First-principles data

We ran r²SCAN on an O atom (bonded to 1 In and 2 Ga; 3.51 Å from the defect) at interstitial H (charge -1; as a hydroxyl; nearest metals Ga at 2.3 Å, Ga at 2.4 Å, Ga at 3.0 Å, Ga at 3.0 Å and Ga at 3.1 Å) in low-density amorphous InGaZnO4 (5.53 g/cm³) (remark: such values missed their lab check; a learned potential made the glass; metals trap two of the electrons, and in HSE06 such forms are almost never as stable as charge +1; includes a lasting rearrangement of the glass) and found that its quadrupole coupling C_Q of ¹⁷O is -3.55 MHz and its field-gradient asymmetry η is 0.81.